Zn_Si near the a-SiO2/a-InGaZnO4 interface (model 2), d = 1.6 Å from interface 2 into a-SiO2, local coordination 4 × O
functional: TASK
remark: one site in one model; a metastable level in HSE06; includes a wider rearrangement of the stack; not converged with the cell's size; the same calculation in HSE06 missed its lab check
trap energy E_T − E_V for the 0/-1 transition, with respect to the a-InGaZnO4 valence band: 0.76 eV

O vacancy with extra NH, near the a-Al2O3/a-InGaZnO4 interface, z = 0.6 Å into amorphous Al2O3, with z = 0 at interface 1
functional: HISS
remark: one site in one model; the passivant doesn't stay bonded at the defect; its depth differs with its charge; the same calculation in HSE06 missed its lab check
trap energy E_T − E_V for the +1/0 transition, with respect to the a-InGaZnO4 valence band: 1.72 eV